First-principles data

| crystal | space group | system | theory | result |
|---|---|---|---|---|
| Sr₂MgWO₆ (100) | I4/m | 8.3 Å slab | DFT (PBEsol) | surface energy 1.41 J/m² |
| ordered Ge₀.₅Si₀.₅O₂ (100) | Cmmm | 12.1 Å slab | r2SCAN meta-GGA | electron affinity 4.83 eV |